{"formula": "amorphous InGaZnO4 containing an O_i defect", "case": "at a site where it rests at charge 0 as a peroxide ion, with O bonded to Ga at 2.00 Å, Zn at 2.28 Å, and O bonded to Ga at 1.93 Å, Zn at 2.14 Å, In at 2.43 Å", "xc": "HSE06 (relaxed in HSE06)", "remark": "a learned potential made the glass; not checked against measurements, and a related check on crystals missed; one site in one model; a lower form of another sort isn't counted", "charge-state transition level (0/-) under the CBM [eV]": 0.20, "charge-state transition level (0/-) referenced to the VBM [eV]": 2.22}